DFT results

monoclinic hafnium(IV) oxide in #14, nearest-neighbor Ca_Hf–Ta_Hf pair, charge 0, spin 1/2, about C1 symmetry, nucleus: Hf with 7 O at 1.97 to 2.38 Å, 2.11 Å from the atom with the most spin / DD-PBE0 on HSE06 geometries (remark: this charge is never the stable one; the isotropic part lacks core polarization) / isotropic ¹⁷⁷Hf hyperfine coupling a -23.2 MHz / axial ¹⁷⁷Hf hyperfine coupling b (A∥ = a + 2b) 1.64 MHz